First-principles data

monoclinic Na<sub>2</sub>Ba<sub>2</sub>B<sub>10</sub>O<sub>17</sub>(OH)<sub>2</sub> in C2, #5
functional: r2SCAN meta-GGA
elastic constant C<sub>11</sub>: 180 GPa
elastic constant C<sub>12</sub>: 44.2 GPa
elastic constant C<sub>13</sub>: 53.4 GPa
elastic constant C<sub>22</sub>: 186 GPa
elastic constant C<sub>23</sub>: 41.0 GPa
elastic constant C<sub>33</sub>: 146 GPa

Ca3MnN3 in Cmcm
functional: r2SCAN meta-GGA
elastic constant C<sub>11</sub>: 176 GPa
elastic constant C<sub>12</sub>: 60.8 GPa
elastic constant C<sub>13</sub>: 46.9 GPa
elastic constant C<sub>22</sub>: 176 GPa
elastic constant C<sub>23</sub>: 45.2 GPa
elastic constant C<sub>33</sub>: 201 GPa

Ca4Al5Si6 in Cmc21
functional: r2SCAN meta-GGA
elastic constant C<sub>44</sub>: 39.6 GPa
elastic constant C<sub>55</sub>: 39.3 GPa
elastic constant C<sub>66</sub>: 55.0 GPa

Zn3In2O6 in P21/m
functional: r2SCAN meta-GGA
elastic constant C<sub>11</sub>: 235 GPa
elastic constant C<sub>12</sub>: 149 GPa
elastic constant C<sub>13</sub>: 116 GPa
elastic constant C<sub>22</sub>: 238 GPa
elastic constant C<sub>23</sub>: 115 GPa
elastic constant C<sub>33</sub>: 142 GPa

cubic La<sub>21</sub>Fe<sub>8</sub>C<sub>12</sub>Sb<sub>7</sub> in Fm-3m, #225
functional: r2SCAN meta-GGA
elastic constant C<sub>11</sub>: 103 GPa
elastic constant C<sub>12</sub>: 40.0 GPa
elastic constant C<sub>44</sub>: 32.7 GPa

monoclinic aluminum tantalate in C2/m, #12
functional: r2SCAN meta-GGA
elastic constant C<sub>46</sub>: -10.3 GPa

orthorhombic Ag<sub>2</sub>SbTe<sub>3</sub> in Immm, #71
functional: r2SCAN+rVV10
elastic constant C<sub>11</sub>: 91.9 GPa
elastic constant C<sub>12</sub>: 34.5 GPa
elastic constant C<sub>13</sub>: 57.8 GPa
elastic constant C<sub>22</sub>: 128 GPa
elastic constant C<sub>23</sub>: 35.5 GPa
elastic constant C<sub>33</sub>: 85.7 GPa

LiLa2NbO6 in P21/c
functional: r2SCAN meta-GGA
elastic constant C<sub>46</sub>: 4.3 GPa

trigonal CaScPt<sub>2</sub>Zn<sub>2</sub> in P-3m1, #164
functional: r2SCAN meta-GGA
elastic constant C<sub>11</sub>: 147 GPa
elastic constant C<sub>12</sub>: 117 GPa
elastic constant C<sub>13</sub>: 51.2 GPa
elastic constant C<sub>33</sub>: 78.5 GPa
elastic constant C<sub>44</sub>: 25.1 GPa
elastic constant C<sub>14</sub>: 1.4 GPa

Sr2PdAuGa4 in Amm2
functional: r2SCAN meta-GGA
elastic constant C<sub>44</sub>: 14.6 GPa
elastic constant C<sub>55</sub>: 19.9 GPa
elastic constant C<sub>66</sub>: 45.6 GPa

gittinsite (CaZrSi<sub>2</sub>O<sub>7</sub>)
functional: r2SCAN meta-GGA
elastic constant C<sub>44</sub>: 78.3 GPa
elastic constant C<sub>55</sub>: 94.1 GPa
elastic constant C<sub>66</sub>: 57.0 GPa
elastic constant C<sub>15</sub>: -16.0 GPa
elastic constant C<sub>25</sub>: 41.0 GPa
elastic constant C<sub>35</sub>: 21.4 GPa

monoclinic AuGeSb in C2, #5
functional: r2SCAN+rVV10
elastic constant C<sub>46</sub>: -12.0 GPa